AM05 gives BaSrCuO3 (Imm2) (+1% biaxial strain in the (001) plane) a computed E_g of 0.00 eV.

DFT-PBEsol predicts that AlAs2Ga2P (P3m1) has a V/N of 21.9 Å³ per atom.